| Compound | Symmetry | System | Theory | Remark | Result |
|---|---|---|---|---|---|
| a-Ga-Zn-O (cation ratio Ga:Zn = 1:5) | - | Ga atom (bonded to 4 O; 3.21 Å from the defect) at an O vacancy holding one H (charge +1; as H on metal; the missing O was bonded to 1 Ga and 3 Zn; nearest metals Ga at 1.8 Å, Zn at 2.1 Å, Zn at 2.6 Å, Zn at 2.8 Å and Ga at 3.2 Å) | DFT (r2SCAN) | such values missed their lab check; a learned potential made the glass | gallium-71 quadrupolar coupling C_Q -11.1 MHz; electric field gradient asymmetry parameter 0.43 |
| amorphous In-Ga-Zn oxide (In:Ga:Zn = 1:1:2) | - | O atom (bonded to 2 Ga and 2 Zn; 3.46 Å from the defect) at interstitial H (charge +1; as a hydroxyl; nearest metals Ga at 2.5 Å, Zn at 2.6 Å, Ga at 2.7 Å, In at 2.7 Å and In at 2.8 Å) | DFT (r2SCAN) | such values missed their lab check; a learned potential made the glass; includes a lasting rearrangement of the glass | ¹⁷O quadrupolar coupling constant C_Q 2.42 MHz; electric field gradient asymmetry parameter 0.79 |
| HF-mediated Ti–O bond scission in the TiO2 model cluster TiF3-OTi(OH)3 in water | - | 3 additional explicit waters, etchant concentration 1 mol/L, via initial coordination of the entering group to the metal | ωB97M-V/SMD//B3LYP-D4 | this method missed its lab check; the change with temperature is unreliable; the metal has fewer neighbors than in many solids, so may react far more easily than its film; the metal may hold too few waters; ωB97M-V's barriers on metals are below measured ones; forms with a further bridge, which can be much lower, were left out | ΔG‡(80 °C, largest rise from reactants or any earlier minimum) 55.5 kJ/mol; log10 of the Eyring rate constant per bond (s⁻¹) at 80 °C and 1 M etchant 4.7 |
| ordered Hf0.5Zr0.5O2 | Pc, monoclinic | nitrogen–carbon complex (N_O–C_O), polar orthorhombic phase, Hf and Zr in alternate (001) planes, charge 0, spin 1/2, on the O site with 2 Hf and 2 Zr at a mean 2.19 Å and the O site with 2 Hf and 2 Zr at a mean 2.19 Å, about C1 symmetry, nucleus: N with 1 C at 1.43 Å, 2 Zr at 2.15 to 2.17 Å and 2 Hf at 2.41 to 2.56 Å, part of the defect, 1.43 Å from the atom with the most spin | hybrid DFT (HSE06) | - | a_iso(¹⁴N) 3.13 MHz; ¹⁴N dipolar HFCC A_dip (A∥ = A_iso + 2A_dip) 7.98 MHz; spin density integrated over the atom's Voronoi cell 0.163 electrons; s contribution to the site's PAW-sphere spin magnetisation 0.003 electrons; p contribution to the site's PAW-sphere spin magnetisation 0.092 electrons |
| Ta/Rh(111) (single adatom, 1.5% biaxial tensile strain) | - | - | RPBE | not checked against measurements | Ea for hopping along the fast-diffusion direction 0.385 eV |
| α-cristobalite SiO2(101) slab terminated by 2.4 Me3SiO and 2.4 OH groups per nm² of surface | - | C atom (in a molecule with no bond to the surface; bonded to 3 H and C) of intact adsorbed BuNH2, at a coverage of 0.61/nm² | r²SCAN+rVV10 | one of several forms of this termination | d_C-H 1.09 angstrom; interatomic distance between bonded C atoms 1.52 angstrom; height z (z = 0 at the top heavy atom of the adsorbate-free surface) 2.1 angstrom |
| cubic yttrium sesquioxide | Ia-3, cubic | silicon replacing yttrium (Si_Y), charge 0, spin 1/2, on the Y site with 6 O at a mean 2.28 Å, about C1 symmetry, nucleus: Si with 4 O at 1.66 to 1.69 Å, part of the defect, 3.77 Å from the atom with the most spin | r²SCAN on HSE06 geometries | this charge is never the stable one | spin density integrated over the atom's Voronoi cell 0.006 electrons |
| fluorinated monoclinic HfO2(-111) surface (18.3 F/nm²) | - | surface Hf atom (bonded to 4 F and 4 O; 2.2 Å below the adsorbate-free surface's top heavy atom; one of 2 alike) beside reacted SF4 (split into F3S (with no bond to the surface) and F (on Hf)), at a coverage of 0.76/nm² | r²SCAN ΔSCF on r²SCAN+rVV10 geometries | its lab check passed, but had no case like this; the surface is metastable, as it has a lower form; its calibration, in a metal, may not carry over; other products may be lower; less sure for a transition metal in a compound | Hf 4f7/2 BE (vs. E_vac of the adsorbate-free surface, one-point calibration to experiment) 24.78 eV |